DFT results

Compound, Symmetry, System, Method, Remark, Result
Sc2RhZn, Fm-3m, "neutral Rh vacancy, 32-atom cell", HSE, -, DOS within ~0.4 eV of E_F 0.484 states/eV per atom
trigonal CoCuK₂H₆, "P-3m1, No. 164", -, DFT-LDA, doubtful, reciprocal of the direction-averaged inverse hole effective mass 2.182 m_e